DFT results

When monolayer MoSSe (S side down) on RuO2(110) is calculated with r2SCAN+rVV10, the unrelaxed work of separation is 0.414 J/m², the spacing is 2.34 Å, the work function of the contact is 5.46 eV and the change of vacuum level on adding the sheet is -0.758 eV.